Simulation summary

formula & symmetry & system & method & remark & phonon-limited resistivity at 300 K [μΩ cm] \\
\hline
Sr2PtZn & R3m & - & DFT (r2SCAN) & - & 15.1 \\
La$_{2}$Al$_{3}$Si & Pmm2 & - & DFT (r2SCAN) & - & 39.9 \\
Ta2Zr2MoP5 & P-6m2 & - & DFT (r2SCAN) & - & 83.4 \\
Ta$_{3}$MoN$_{4}$ & P-6m2 & - & DFT-PBEsol & - & 27.4 \\
W$_{2}$IrRu & Cmmm & - & DFT (r2SCAN) & - & 12.0 \\
Ca$_{3}$ZnAl$_{3}$Ga$_{2}$ & P-62m & cell parameters taken from Ca$_{3}$ZnAl$_{3}$Sn$_{2}$ & DFT (r2SCAN) & - & 48.2 \\
ZrWN$_{2}$ & P-6 & - & DFT-PBEsol & - & 39.6 \\
BaLaCu$_{2}$As$_{2}$ & P-3m1 & - & DFT-PBEsol & - & 75.8 \\
HfNiPtPd & Pmmm & - & DFT-PBEsol & - & 11.3 \\
YMg3 & P63/mmc & on the lattice of YAl3 & DFT-PBEsol & - & 40.1 \\
IrCu$_{2}$Al$_{3}$ & Cmmm & - & DFT (r2SCAN) & - & 11.5 \\
Zr2TiGa & P4/mmm & - & DFT-PBEsol & - & 34.9 \\
Hf2InAl & I-4m2 & - & DFT-PBEsol & - & 28.8 \\
MoNiSi2 & P4/nmm & - & DFT (r2SCAN) & doubtful & 36.8 \\
TaNbMoNi & F-43m & - & DFT-PBEsol & - & 33.4 \\
V$_{2}$In & I4/mmm & - & DFT-PBEsol & - & 16.2 \\